{"formula": "CuCN", "sg": "P6mm, No. 183", "case": "-1.2% (11-20) biaxial strain", "xc": "PBEsol", "directionally averaged hole effective mass (harmonic mean) [m_0]": 1.992, "energy difference ΔE with respect to the unstrained lattice [meV atom⁻¹]": 5.766, "mean in-plane stress (negative in compression) [GPa]": -4.681}
{"formula": "Y2Si2O7", "sg": "Fd-3m, No. 227", "case": "+0.5% [110] uniaxial strain", "xc": "PBEsol", "remark": "doubtful", "directionally averaged hole effective mass (harmonic mean) [m_0]": 1.456}